Computed values

According to r2SCAN+rVV10, CaPtGe2 (R-3m) has a DOS within ~0.2 eV of E_F of 0.288 states/eV per atom and a mean carrier speed at the Fermi energy of 7.983 10⁵ m/s. According to r2SCAN+rVV10, trigonal TiVCSi (P-3m1) (uniaxially strained by -1.6% along [0001]) has a DOS within ~0.2 eV of E_F of 0.424 states/eV per atom, a strain-induced change in total energy of 2.695 meV/atom and a uniaxial stress (tension positive) of -4.772 GPa. According to GGA-PBEsol, trigonal Ti3MoAl2 (P-3m1) (remark: doubtful: the average over energy may be far from the value at the Fermi level itself, and can even change the other way) has a DOS within ~0.2 eV of E_F of 0.449 states/eV per atom. According to GGA-PBEsol, monoclinic Sc2In2Se3Te3 (Pm) (P = 4 GPa) has a DOS within ~0.2 eV of E_F of 0.261 states/eV per atom. According to HSE, hexagonal ReTe2 (P-6m2) has a DOS within ~0.2 eV of E_F of 0.297 states/eV per atom. According to HSE12, MgSc2O (R-3m) has a DOS within ~0.2 eV of E_F of 0.393 states/eV per atom, a mean carrier speed at the Fermi energy of 4.532 10⁵ m/s, an isotropic shear modulus μ (Hill approximation) of 52.14 GPa, an aggregate Young's modulus Y (VRH) of 129.6 GPa, a C11 of 191.6 GPa and a C12 of 37.28 GPa. According to PBEsol+SOC, rhombohedral MgCrH6 (R-3) has a DOS within ~0.2 eV of E_F of 0.110 states/eV per atom, a highest spin moment of any atom of 2.196 μ_B and a magnitude of the largest atomic orbital magnetic moment of 0.009 μ_B. At the GGA-PBEsol level, Pt2Cu2Zn (R-3m) shows a DOS within ~0.2 eV of E_F of 0.456 states/eV per atom, an isotropic shear modulus μ (Hill approximation) of 70.49 GPa, an aggregate Young's modulus Y (VRH) of 189.2 GPa, a C11 of 347.5 GPa, a C12 of 148.7 GPa and a C13 of 126.0 GPa. According to r2SCAN+rVV10, ε-TiO (under biaxial strain of -1.5% in the (0001) plane) has a DOS within ~0.2 eV of E_F of 0.096 states/eV per atom. According to WC+SOC, cubic CdO (Fm-3m) (uniaxially strained by -1.5% along [001]) has a DOS within ~0.2 eV of E_F of 0.203 states/eV per atom and a mean carrier speed at the Fermi energy of 2.252 10⁵ m/s. According to r²SCAN, hexagonal V2GaB (P6_3/mmc) has a DOS within ~0.2 eV of E_F of 0.343 states/eV per atom, an isotropic shear modulus μ (Hill approximation) of 111.6 GPa, an aggregate Young's modulus Y (VRH) of 274.4 GPa, a C11 of 292.6 GPa, a C12 of 103.1 GPa and a C13 of 109.5 GPa. At the HISS level, tetragonal Zn4NiCuGa2 (P4/mmm) shows a DOS within ~0.2 eV of E_F of 0.219 states/eV per atom. At the SCAN level, trigonal TiPt2SSe5 (P3m1) (under biaxial strain of +3% in the (0001) plane) shows a DOS within ~0.2 eV of E_F of 0.211 states/eV per atom. At the AM05 level, orthorhombic Lu2RhCuGe4 (Amm2) shows a DOS within ~0.2 eV of E_F of 0.290 states/eV per atom. According to GGA-PBEsol, tetragonal V3Re5 (P4/mmm) has a DOS within ~0.2 eV of E_F of 0.806 states/eV per atom. According to r²SCAN, rhombohedral W2Co3Ni3 (R32) (+2.25% biaxial strain in (0001), no Poisson relaxation) has a DOS within ~0.2 eV of E_F of 0.709 states/eV per atom and an average in-plane normal stress (+ tensile, − compressive) of 13.01 GPa. According to r²SCAN, orthorhombic Ni2AgRu4 (Imm2) has a DOS within ~0.2 eV of E_F of 0.933 states/eV per atom. At the r²SCAN level, tetragonal CoFe3Ni4 (P4/mmm) shows a DOS within ~0.2 eV of E_F of 0.636 states/eV per atom, a spin polarization near the Fermi level of -59.15 % and a highest spin moment of any atom of 2.915 μ_B. At the MS-PBEl level, hexagonal Pd2BiTe (P-6m2) (uniaxially strained by -1.2% along [1-100]) shows a DOS within ~0.2 eV of E_F of 0.500 states/eV per atom and a mean carrier speed at the Fermi energy of 6.148 10⁵ m/s. According to BEEF-vdW, orthorhombic Au3BiO6 (Cmmm) (with the lattice vectors of Cu3BiO6) has a DOS within ~0.2 eV of E_F of 0.471 states/eV per atom. According to GGA-PBEsol, CoPt4Zn (P4/mmm) has a DOS within ~0.2 eV of E_F of 0.740 states/eV per atom, a spin polarization near the Fermi level of -37.52 %, a highest spin moment of any atom of 1.950 μ_B, a m_L (most magnetic element) of 0.049 μ_B, an isotropic shear modulus μ (Hill approximation) of 94.03 GPa and an aggregate Young's modulus Y (VRH) of 250.3 GPa. At the r²SCAN level, cubic NbRuCu4 (F-43m) shows a DOS within ~0.2 eV of E_F of 0.564 states/eV per atom, an isotropic shear modulus μ (Hill approximation) of 80.92 GPa, an aggregate Young's modulus Y (VRH) of 215.4 GPa, a C11 of 352.1 GPa, a C12 of 142.5 GPa and a C44 of 68.00 GPa. At the r²SCAN level, tetragonal Fe2NiZnP (P4/mmm) (remark: not the ground state) shows a DOS within ~0.2 eV of E_F of 0.582 states/eV per atom, a spin polarization near the Fermi level of -55.63 % and a highest spin moment of any atom of 2.542 μ_B. According to OFR2, tetragonal IrRu (I4_1/amd) has a DOS within ~0.2 eV of E_F of 0.903 states/eV per atom and a mean carrier speed at the Fermi energy of 6.572 10⁵ m/s. According to HSE, cubic TiMo3 (Fm-3m) has a DOS within ~0.2 eV of E_F of 0.668 states/eV per atom and a mean carrier speed at the Fermi energy of 6.667 10⁵ m/s. At the MS0 level, Ti3NbN (Pm-3m) shows a DOS within ~0.2 eV of E_F of 0.552 states/eV per atom. According to GGA-PBEsol, orthorhombic FePbGe (Ima2) (with the lattice vectors of FeSnPb) has a DOS within ~0.2 eV of E_F of 0.815 states/eV per atom, a spin polarization near the Fermi level of -32.68 % and a highest spin moment of any atom of 2.334 μ_B. At the r²SCAN level, cubic Hf2RuIr (Fm-3m) shows a DOS within ~0.2 eV of E_F of 0.841 states/eV per atom, a mean carrier speed at the Fermi energy of 4.132 10⁵ m/s, a C11 of 183.3 GPa, a C12 of 228.7 GPa and a C44 of 82.21 GPa. According to r2SCAN-L, tetragonal LaCoGe3 (I4mm) (+2% biaxial strain in (001), no Poisson relaxation) has a DOS within ~0.2 eV of E_F of 0.409 states/eV per atom. At the GGA-PBEsol level, orthorhombic Cr5Fe3 (Cmmm) (remark: doubtful) shows a DOS within ~0.2 eV of E_F of 1.095 states/eV per atom and a highest spin moment of any atom of 1.934 μ_B. At the WC level, YFe2C2 (I4/mmm) shows a DOS within ~0.2 eV of E_F of 0.515 states/eV per atom. According to r²SCAN, B2 AgCd (under biaxial strain of +0.75% in the (001) plane) has a DOS within ~0.2 eV of E_F of 0.250 states/eV per atom, a mean carrier speed at the Fermi energy of 15.64 10⁵ m/s, a strain-induced change in total energy of 0.729 meV/atom and an average in-plane normal stress (+ tensile, − compressive) of 0.671 GPa.